Calculated properties

Al3 Ru2 (space group I4/mmm, #139) / HSE06 hybrid DFT / theoretical bandgap 0.00 eV
SrPd2SiP (space group I4mm) / HSE12 / theoretical bandgap 0.00 eV
B2 Lu1 O6 Sc1 (space group R-3, #148) / r2SCAN meta-GGA / theoretical bandgap 5.03 eV
thortveitite-type dicobalt diphosphate / GW (G₀W₀@HSE06) / theoretical bandgap 6.21 eV
Al5 Mg1 (space group P-6m2, #187) / HSE06 hybrid DFT / theoretical bandgap 0.00 eV
Hg1 Pb4 S2 Se3 (space group R3m, #160) / DD-r2SCANH / theoretical bandgap 1.51 eV
H1 Se2 Ta1 (space group R3m, #160), cell parameters taken from TaS₂H / HSE06+D3 / theoretical bandgap 1.98 eV
ordered Cd₀.₆Mg₀.₄S₀.₈Te₀.₂ (space group R3m, #160) / HSE06 hybrid DFT / theoretical bandgap 1.44 eV
Cd2Zn3S2Se3 (space group Imm2) / RS-DDH / theoretical bandgap 2.10 eV
As1 Au1 Sr1 (space group P-6m2, #187), cell parameters taken from SrAuP / optB88-vdW / theoretical bandgap 0.00 eV
hafnium lead carbide MAX phase / HSE06 hybrid DFT / theoretical bandgap 0.00 eV
Al2 Se5 (space group C2/m, #12), -1% [010] uniaxial strain / HSE06+D3(BJ) (remark: doubtful: the k-points may have missed a band edge, or a crossing of bands) / theoretical bandgap 2.09 eV